DFT results

- ZrO₂(1̄11) (monoclinic, hydroxylated, bridging OH at 4.5 nm⁻²), surface O atom (bonded to H and Zr, and to Si of the adsorbate; 0.5 Å above the adsorbate-free surface's top heavy atom) beside reacted SiH2Cl2 (split into SiH2 (on O) and 2 × Cl (on Zr)), θ = 0.75 nm⁻²: r2SCAN+rVV10 (remark: other products may be lower) r(O-H) 0.96 Å, r(O-Zr) 2.33 Å, O(surface)-Si(adsorbate) bond distance 1.73 Å
- cyclic surface species cyclo[CH(SiCl₃)CHCHCHCH] on the mixed cobalt/silicon-terminated CoSi₂(110) face: detailed balance with unit sticking on optB88-vdW//rev-vdW-DF2 (remark: the same calculation in rev-vdW-DF2 missed its lab check on binding energies) log10 of the desorption rate constant in s⁻¹ at 200 °C 3.6, log10 of the desorption rate constant in s⁻¹ at 300 °C 6.3, log10 of the desorption rate constant in s⁻¹ at 400 °C 8.3
- Al(N(CH3)2)(CH3)2 adsorbed on Mo(110): detailed balance with unit sticking on r2SCAN+rVV10//rev-vdW-DF2 (remark: the same calculation in rev-vdW-DF2 missed its lab check on binding energies; some starts fell apart, so it may be short-lived) log10 of the desorption rate constant in s⁻¹ at 200 °C -10.0, log10 of the desorption rate constant in s⁻¹ at 300 °C -5.0, log10 of the desorption rate constant in s⁻¹ at 400 °C -1.4
- amorphous indium-zinc oxide (5:1 In:Zn), O atom (bonded to 3 In; 3.28 Å from the defect) at interstitial H (charge +1; as a hydroxyl; nearest metals In at 2.6 Å, In at 2.7 Å, In at 2.7 Å, In at 2.8 Å and In at 3.0 Å): LAK on r2SCAN geometries (remark: such values missed their lab check; a learned potential made the glass) nuclear quadrupole coupling constant C_Q of ¹⁷O 5.18 MHz
- amorphous In-Ga-Zn oxide (In:Ga:Zn = 1:2:1), O atom (bonded to 1 In, 1 Ga and 2 Zn; to 1 Ga and 2 Zn without the defect; 3.64 Å from the defect) at interstitial H (charge +1; as a hydroxyl; nearest metals Zn at 2.4 Å, In at 2.6 Å, In at 2.6 Å, Ga at 2.9 Å and Ga at 3.0 Å): DFT (r2SCAN) (remark: not checked against measurements; a learned potential made the glass; without the cell's charged background, about 0.2 eV higher per unit of positive charge; with the core hole its sign may differ) O 1s binding energy shift without final-state effects, relative to the O average in the defect-free film -0.10 eV, initial-state O 1s core-level binding energy shift relative to the same atom in the defect-free structure 0.26 eV
- the gas-phase dissociation TaCl4(NSi2H6)⁻ → TaCl3(NSi2H6)⁻ (rearranged) + Cl: ωB97M-V//ωB97X-D3(BJ) (remark: not checked against measurements) ΔE_diss(0 K) 4.26 eV
- ion-pair production in the gas phase (e + TiCl₂Br → TiClBr⁺ + Cl⁻ + e): PBE0-D3(BJ)//ωB97X-D3(BJ) (remark: not checked against measurements) thermodynamic energy threshold E_thr at 0 K 8.93 eV
- gas-phase dissociative ionization e⁻ + TiCl2(NMe2) → TiCl2 + NMe2⁺ + 2 e⁻: CCSD(T)//ωB97X-D3(BJ) (remark: not checked against measurements; a ground state's spin is unsure; the ion is taken intact, though it has a lower isomer) thermodynamic energy threshold E_thr at 0 K 12.65 eV
- freestanding HfO₂ membrane with (110) faces and 7 cation layers, derived from the polar oIII polymorph (Pca2_1), uncapped clean surfaces, c-axis polar: r2SCAN+rVV10 (remark: not checked against measurements) ECoN in cation layer 7 (numbered from the side with the higher vacuum level) 5.3
- amorphous InGaZnO₄ (a-InGaZnO₄), O atom (bonded to 2 In, 1 Ga and 1 Zn; to 2 In and 1 Ga without the defect; 2.60 Å from the defect) at interstitial H (charge -1; as H on metal; nearest metals Ga at 1.7 Å, Zn at 1.8 Å, Ga at 2.9 Å, Zn at 2.9 Å and Ga at 3.2 Å): HSE06 on r2SCAN geometries (remark: such values missed their lab check; a learned potential made the glass; usually not the lowest form at this charge) nuclear quadrupole coupling constant C_Q of ¹⁷O 3.47 MHz
- 4H-SiC, substitutional B impurity at the C site paired with an O interstitial defect (B_{C}–Oᵢ), 4H polytype, charge 0, spin 1/2, on the hexagonal site of C, about Cs symmetry, nucleus: Si with 1 O at 1.85 Å, 3 C at 1.86 to 1.91 Å and 1 B at 2.09 Å, 2.09 Å from the atom with the most spin: DD-PBE0 on HSE06 geometries (remark: this charge is never the stable one; the isotropic part lacks core polarization) A_iso(²⁹Si) -55.2 MHz, anisotropic ²⁹Si hyperfine constant b (A∥ = a + 2b) -17.7 MHz
- cubic Sc2O3 [Ia-3], interstitial H, in the growth that favours it most, with chemical potentials relative to the elements of -0.71 eV for H: r2SCAN with HSE06 band edges (remark: a lower state may be missing; not checked against measurements) formation energy E_f of the defect with charge +1 for a Fermi level at the top of the valence band -1.90 eV, formation energy E_f of the defect with charge -1 for a Fermi level at the top of the valence band 5.35 eV, defect formation energy at mid-gap 0.95 eV
- OH-terminated amorphous Ta₂O₅ (4.7 OH nm⁻²), bis(ethylcyclopentadienyl)ruthenium adsorbed on a full inhibitor layer of trimethoxy(propyl)silane (bound by Si(nPr)(OMe)3 + H* → SiC5H13O2* + CH4O; 1.6 per nm²), less one molecule per cell,, 1.27 nm² surface unit cell: ωB97M-V//r2SCAN+rVV10 (remark: not checked against measurements; one patch of a glass that a learned potential made; the slab has a lower form) molecular ΔE_ads (negative for binding) -1.20 eV
- gaseous Ta(NtBu)Cl⁻, doublet, anion of: (tert-butylimido)chlorotantalum: ωB97X-D3(BJ) zero point energy (ZPE) 3.455 eV
- Rh [#225], free-standing (110) slab, 0.4 nm thick,, number of atomic layers: 3, T: 300 K, transport axis: [001]: DFT (r2SCAN) (remark: not checked against measurements; magnetic here, unlike the bulk, perhaps spuriously; functionals differ widely on its moments) Sharvin conductance per unit width 7.97 G₀/nm, ballistic electrical conductance divided by cross-section area 1.53 ×10¹⁵ S/m², ballistic conductance per unit area relative to bulk 0.644, fraction of bulk conductivity at the same constant scattering time 0.400, relative contribution of the majority spin channel to the total ballistic conductance 59 %
- rearranged form of bare C54-TiSi2(001), after adsorbing 11.5 Cl per nm², removal of one surface atom as SiCl4(g), surface unit cell of 1.57 nm²: RPBE//r2SCAN+rVV10 (remark: not checked against measurements; a rebuilt layer, which a real surface needn't reach; an upper bound) removal energy at the easiest site found, with any ligands taken from the surface -0.03 eV